transition state for the gas-phase ligand-exchange reaction RuCl2(CO)3 + Al(CH3)3 → Ru(CH3)Cl(CO)3 + Al(CH3)2Cl, singlet path, step 2 of 2 by ωB97X-V → scissile Ru–Cl bond distance 3.55 Å, ruthenium-chlorine bond order from Mayer analysis for the bond that the reaction breaks 0.05, scissile Al–C bond distance 2.86 Å, aluminum-carbon bond order from Mayer analysis for the bond that the reaction breaks 0.14, separation of the ruthenium and carbon atoms between which the reaction forms a bond 2.11 Å, Mayer bond order of the Ru–C bond formed in the reaction 0.99
homogeneous gas reaction RuCl4 + SiCl2 → Ru(SiCl3)Cl3 (bond insertion) by ωB97X-D3(BJ) → distance in the product between the formerly bonded Ru and Cl atoms 3.52 Å, Ru-Cl Mayer BO (cleaved bond, product) 0.05, r(Ru–Si) for the bond formed in the product 2.26 Å, MBO of the newly formed Ru–Si bond in the product 1.07, r(Si–Cl) for the bond formed in the product 2.03 Å, MBO of the newly formed Si–Cl bond in the product 1.21
product complex (PC) for the ligand exchange RuH2Cl2(g) + AlH3(g) → RuH3Cl(g) + AlH2Cl(g), triplet by ωB97X-D3(BJ) → scissile Ru–Cl bond distance 2.74 Å, ruthenium-chlorine bond order from Mayer analysis for the bond that the reaction breaks 0.28, scissile Al–H bond distance 1.82 Å, aluminum-hydrogen bond order from Mayer analysis for the bond that the reaction breaks 0.40, separation of the ruthenium and hydrogen atoms between which the reaction forms a bond 1.71 Å, Mayer bond order of the Ru–H bond formed in the reaction 0.52